Computed values

[r2SCAN] NiPtZn2 (space group Pmmm): formation energy per atom = -0.43 eV/atom
[PBEsol] cubic La3PbO (lanthanum lead oxide) (space group #221): formation energy per atom = -1.52 eV/atom